Calculations on Ta₂NbW₅ in No. 139 with PET-MAD-S 1.6 (machine-learned potential) yield a volume of 16.6 Å³ per atom.

Calculations on S_Se in SrFe₂OSe₂ in No. 59 (1 in 8) with hybrid DFT (HSE06) (remark: not the ground state; doubtful: the result may owe much to the strain of another method's geometry) yield a calculated widest gap near the Fermi level of 0.775 eV and a calculated gap between filled and empty levels of 0.775 eV.